Computed values

Within r²SCAN, CuAc2O4 (I4/mmm) is found to have a net spin moment of 0.00 Bohr magnetons per atom.

PdTi5 (P4/mmm) was studied in r²SCAN, where its C11 equals 184 GPa, its C12 equals 87.9 GPa, its C13 equals 109 GPa, its C33 equals 113 GPa, its C44 equals 65.9 GPa and its C66 equals 28.1 GPa.